Simulation summary

When an interstitially incorporated H2 molecule in underdense amorphous InGaZnO4 (density 5.24 g cm⁻³) (mean over sites beside voids) is calculated with HSE06 (remark: a learned potential made the glass; not checked against measurements), the lowest single-hop barrier (charge 0, from H2 to one H on metal and a hydroxyl) is 0.53 eV and the lowest single-hop barrier (charge 0, H2 moves to another place) is 0.91 eV.